{"compound": "single Zn adatom on a 1-ML pseudomorphic Zn film on Cu(111)", "method": "r2SCAN+rVV10", "remark": "this method missed its lab check on metal adatoms; the added element's arrangement is assumed", "atomic adsorption energy with respect to the isolated atom (negative means binding) [eV]": -0.599}
{"compound": "single W adatom on the Ru(0001) surface alloy with 25 at.% Co in the outermost layer", "method": "RPBE", "remark": "the same calculation in r2SCAN+rVV10 missed its lab check on metal adatoms; the added element's arrangement is assumed", "atomic adsorption energy with respect to the isolated atom (negative means binding) [eV]": -6.354}